Simulation summary

crystal	symmetry	method	mean atomic volume [Å³ per atom]
hexagonal ScBr₃	P6₃/m	MS0	36